monoclinic Hg2Mg3ZnSSe5 [Cm]; LDA (remark: doubtful: it includes the strain energy of another functional's geometry); formation energy from the elements -0.8 eV per atom
hexagonal ZrCoHg [P-62m]; OFR2 (remark: doubtful: it includes the strain energy of another functional's geometry); formation energy from the elements -0.1 eV per atom
orthorhombic Mg2Ir2Al [Immm]; SevenNet-0 (machine-learned potential); formation energy from the elements -0.5 eV per atom
monoclinic Hf2VSnS8 [P2/m]; PET-OMat-S (machine-learned potential) (remark: doubtful: it includes the strain energy of another functional's geometry); formation energy from the elements -1.0 eV per atom
PuOBr [P4/nmm]; r2SCAN (remark: doubtful: it includes the strain energy of another functional's geometry); formation energy from the elements -3.0 eV per atom; vs measured: formation enthalpy = -872.8 kJ/mol
tetragonal ordered Mg0.5Zn0.5S0.75Se0.25 [P4/mmm]; r2SCAN; formation energy from the elements -1.1 eV per atom
tetragonal La2PbGe2 [P4/mbm]; r2SCAN; formation energy from the elements -0.9 eV per atom
orthorhombic ordered Cs0.5Li0.5CuBr2 [I222]; PBEsol; formation energy from the elements -1.1 eV per atom
Mn2In3 [P4/m]; PET-OMat-S (machine-learned potential) (remark: not the ground state); formation energy from the elements 0.2 eV per atom
rhombohedral ordered In0.75Al0.25P [R-3m]; MS-PBEl (remark: doubtful: it includes the strain energy of another functional's geometry); formation energy from the elements 0.0 eV per atom
1T-HfTe2 [P-3m1], sheet, 1 layer; rev-vdW-DF2; formation energy from the elements -0.7 eV per atom
orthorhombic Ir3PtB8 [Fmm2]; r2SCAN; formation energy from the elements 0.0 eV per atom
orthorhombic Sc5SbSe4 [Immm]; r2SCAN; formation energy from the elements -1.7 eV per atom
monoclinic Zr3TiMoC4 [Cm]; MACE-MPA-0 (machine-learned potential); formation energy from the elements -0.7 eV per atom
tetragonal MgLaGa2Al [I-4m2]; HSE06 (remark: doubtful: it includes the strain energy of another functional's geometry); formation energy from the elements -0.6 eV per atom
trigonal ordered Cd0.5Hg0.5S0.25Se0.75 [P3m1]; MS-PBEl (remark: doubtful: it includes the strain energy of another functional's geometry); formation energy from the elements -0.4 eV per atom
cubic Co8Mn3AlGa4 [Pm-3m]; HSE06 (remark: doubtful: it includes the strain energy of another functional's geometry); formation energy from the elements -0.2 eV per atom
hexagonal Cu3Si [P6_3/mmc]; PBEsol; formation energy from the elements -0.1 eV per atom; vs measured: Cu3Si (phase not stated): formation enthalpy = -13.6 kJ/mol
Ba2Cu2BiS5 [C2/m]; HSE06 (remark: doubtful: it includes the strain energy of another functional's geometry); formation energy from the elements -1.1 eV per atom
tetragonal BaPd2InGe [P4/nmm]; HSE06 (remark: doubtful: it includes the strain energy of another functional's geometry); formation energy from the elements -0.8 eV per atom
cubic V3CrPt12 [Im-3m]; SevenNet-l3i5 (machine-learned potential); formation energy from the elements -0.4 eV per atom
monoclinic MgCdHf2Pt3 [Pm]; PBEsol (remark: doubtful: it relaxed to a cell whose proportions differ from the given one's by over 8%); formation energy from the elements -0.8 eV per atom
FePt4Ni7 [P-1]; r²SCAN+rVV10 (remark: doubtful: it includes the strain energy of another functional's geometry); formation energy from the elements -0.1 eV per atom
Sn2Ge2RuP4 [P1]; HSE06; formation energy from the elements -0.2 eV per atom
rhombohedral ordered Mn3Si0.5Ge1.5 [R3m]; r2SCAN; formation energy from the elements -0.1 eV per atom
monoclinic ordered ZrS1.5Se0.5 [C2/m]; PET-OMat-S+D3(BJ) (machine-learned potential); formation energy from the elements -1.6 eV per atom
triclinic ordered InAs0.375Sb0.625 [P-1]; HSE06; formation energy from the elements 0.0 eV per atom
NaReF6 [Fm-3m]; r2SCAN; formation energy from the elements -2.6 eV per atom
orthorhombic PdPt3Ge2 [Pmc2_1]; HSE06; formation energy from the elements -0.6 eV per atom
monoclinic Cs4LiAg3Ti2Te8 [C2]; vdW-DF-C09 (remark: doubtful: it includes the strain energy of another functional's geometry); formation energy from the elements -0.8 eV per atom
tetragonal ordered Ta2W0.5Mo0.5 [P4/mmm]; HSE06 (remark: doubtful: it includes the strain energy of another functional's geometry); formation energy from the elements -0.1 eV per atom
As2PTe3 [Cm]; rVV10; formation energy from the elements 0.1 eV per atom